{"formula": "h-BN", "case": "pair made of substitutional Si on the B site and substitutional Be on the B site, at the measured lattice, charge +1, spin 1/2, about C1 symmetry, nucleus: B with 3 N at 1.42 to 1.46 Å, 1.46 Å from the atom with the most spin", "xc": "PBEsol on HSE06 geometries", "isotropic ¹¹B hyperfine coupling a [MHz]": -9.33, "axial ¹¹B hyperfine coupling b (A∥ = a + 2b) [MHz]": 1.59, "quadrupole coupling eQVzz/h of ¹¹B [MHz]": 3.49, "net spin on the atom (in its Voronoi cell) [electrons]": -0.002}